Calculated properties

crystal	space group	method	remark	result
DyYGeCl2	P3m1	r2SCAN+rVV10 shifted to the HSE06 gap	4f levels left out	calculated absorption onset energy minus bandgap 0.53 eV; direct absorption onset at α = 10 μm⁻¹ 1.00 eV; α_dir(589 nm) 38 per μm; ideal solar cell efficiency for a 0.5 μm thick absorber with direct absorption only 7.2 %
C8H18Cl6N10P6	P-1	r2SCAN+rVV10	-	effective hole mass 15° away from the [110] direction 8.2 mₑ; effective hole mass 6° away from the [1−10] direction 20 mₑ; m_h at 16° to the (001) plane normal 28 mₑ
FeTaTe5	Cmcm	r2SCAN+rVV10	-	E_form -0.2 eV per atom
triclinic RbHg2FeF8	P-1	r2SCAN+U	-	atomic volume 16 A^3/atom
tetragonal Ca4YAu5	P4/mmm	r2SCAN	-	position of the reflectivity dip 520 nm; reflectance R(λ_dip) 31 %
tetragonal CrMnFeGa	I-4m2	r2SCAN	-	μ_0M_s 0.48 T; degree of spin polarisation at the Fermi energy -41 %
monoclinic ScAgAu3	Cm	r2SCAN	-	principal component of the electric field gradient at the scandium site 1.17 ×10²¹ V/m²; EFG asymmetry parameter η at the Sc site 0.86; abs(C_Q) for Sc 6.21 MHz; highest Sc NQR frequency 1.22 MHz; principal component of the electric field gradient at the silver site -3.58 ×10²¹ V/m²; EFG asymmetry parameter η at the Ag site 0.71
KVF4	Pna21	r2SCAN+U shifted to the HSE06 gap	-	long-wavelength index of refraction 1.47; electronic dielectric constant 2.16; optical constant n at 589 nm 1.48; Δn (long-wavelength limit) 0.046; birefringence at a wavelength of 589 nm 0.048; Abbe value 61